Simulation summary

Crystal  Symmetry  Case  Theory  Remark  Result
PtAl2  Fm-3m  interstitial Cl, most stable site, Cl next to 3 Pt and 4 Al, host Al displaced off the lattice sites, Cl taken from Cl2 gas  r²SCAN  not checked against measurements; a lower, broken-up form of the interstitial isn't counted  solution energy without ZPE correction 2.36 eV; dissolution energy including zero-point vibrational energy 2.38 eV
OH-terminated amorphous Al2O3 (7.2 OH nm⁻²)  -  reaction O-H* + GaCl3 → O-GaCl2* + HCl at a full inhibitor layer of (dimethylamino)trimethylsilane (bound by SiMe3(NMe2) + H* → SiC3H9* + C2H7N; 2.7 per nm²), less one molecule per cell,, 1.11 nm² slab cell, gas phase at 10 Pa  transition-state theory on rev-vdW-DF2//r²SCAN+rVV10  not checked against measurements; from a constrained structure, not a true saddle; one patch of a glass that a learned potential made; the slab has a lower form; the true top may be higher; with estimated vibrations  Arrhenius activation energy of the reaction from the adsorbed state at 250 °C 1.23 eV; log10(k/s⁻¹) from the adsorbed state at 250 °C 1.2; log10 of the probability of reaction per gas-surface collision at 250 °C -0.2
single Al atom on free-standing monolayer 1H-MoTe2 with a single Mo vacancy  -  -  r²SCAN+rVV10  not checked against measurements; the atom falls into the opening, which then holds it; a hop in from further out wasn't calculated; leaving the opening costs more  energy barrier for passing through the monolayer from the landing site 0.00 eV
α-cristobalite SiO2(101) with 4.9 OCH3 per nm²  -  recoil ejection of CH3 from the surface, kick along the outward normal to the group CH3 as a whole, which has 1 C-O bond to the surface and whose C lies 1.02 Å below the highest atom, 1.63 nm² cell at 0 K  r²SCAN molecular dynamics  not checked against measurements  estimated asymptotic outward kinetic energy of CH3 for an initial recoil energy of 6.186 eV 0.09 eV; estimated asymptotic outward kinetic energy of CH3 for an initial recoil energy of 6.608 eV 0.78 eV
amorphous WO3 with 4.1 OH per nm² (a model of tungsten's native oxide)  -  reaction AcOH → OAc* + H* (by O-H scission; AcOH = acetic acid), 1.46 nm² cell, gas at 10 Pa  transition-state theory on ωB97M-V//r²SCAN+rVV10  r2SCAN+rVV10 missed its lab check on sticking probabilities; a higher saddle may lie on the way; an unconfirmed saddle; one patch of a glass that a learned potential made; with estimated vibrations  log10(k/s⁻¹) from the adsorbed state at 250 °C 4.8
Σ97 (940)[001] symmetric tilt grain boundary in fcc Cu  -  -  PBEsol  not checked against measurements  work of separation of the interface 2.93 J/m^2
gas-phase ion-pair formation e⁻ + Ir(Me-amd)(CO) → Ir(Me-amd)⁻ (rearranged) + CO⁺ + e⁻  -  Me-amd: N,N'-dimethylacetamidinato  PBE0-D3(BJ)//ωB97X-D3(BJ)  not checked against measurements; includes a large, rough spin-orbit shift  thermochemical threshold E_th(0 K) 16.60 eV
ion-pair production in the gas phase (e + VOCl → VCl⁺ + O⁻ + e)  -  -  PBE0-D3(BJ)//ωB97X-D3(BJ)  not checked against measurements  thermochemical threshold E_th(0 K) 12.33 eV